Simulation summary

| Crystal | Case | Method | Result |
|---|---|---|---|
| gaseous PCl5 | name: phosphorus pentachloride | ωB97X-D3(BJ) | smallest phosphorus–chlorine internuclear separation (central atom to ligand) 2.014 Å; longest P–Cl distance from the central atom to a ligand 2.117 Å; narrowest Cl–P–Cl angle 90 °; largest ∠Cl–P–Cl 180 ° |
| gaseous PCl2(NEt2) | - | PBE0-D3(BJ) | shortest P-Cl bond length (center to ligand) 2.079 Å; d_max(P-Cl), center to ligand 2.098 Å; P-L bond length (L bound through N) 1.649 Å; IAO charge on the central P 0.79 e; central-atom P charge from Bader charge analysis 1.80 e |
| gaseous PCl2(OiPr)⁺ | doublet, cation of: dichloro(isopropoxy)phosphine | ωB97X-D3(BJ) | smallest phosphorus–chlorine internuclear separation (central atom to ligand) 1.948 Å; longest P–Cl distance from the central atom to a ligand 1.964 Å; P-O internuclear distance 1.532 Å; Cl–P–Cl valence angle 111 °; narrowest Cl–P–O angle 108 °; largest Cl–P–O bond angle 113 ° |
| gaseous PCl5⁻ | doublet, anion of: phosphorus pentachloride | ωB97X-D3(BJ) | smallest phosphorus–chlorine internuclear separation (central atom to ligand) 2.047 Å; longest P–Cl distance from the central atom to a ligand 2.213 Å; narrowest Cl–P–Cl angle 89 °; largest ∠Cl–P–Cl 169 ° |